First-principles data

crystal, case, functional, remark, "core-level Mo 3d5/2 binding energy (from the Fermi level, calibrated to one measured line) [eV]", core-level Mo 3d5/2 binding-energy shift (relative to the substrate's own line) [eV]
"Mo(110)-(2×1)-O (θ = 1/2, 3-fold hollow sites)", "surface Mo atom (bonded to O and 10 Mo, and to N of the adsorbate; 0.9 Å below the adsorbate-free surface's top heavy atom) beside the adsorbed product of the step SiH3(NiPr2) → SiH3* + NiPr2*, coverage 0.89 per nm²", PBEsol ΔSCF on r2SCAN+rVV10 geometries, "its lab check passed, but had no case like this; the product may have lower forms", 228.17, 0.27